First-principles data

We ran LC-ωPBE on SbSeI [Pnma] (on the r2SCAN+rVV10 structure) and found that its calculated minimum vertical gap between the valence and conduction bands is 6.21 eV.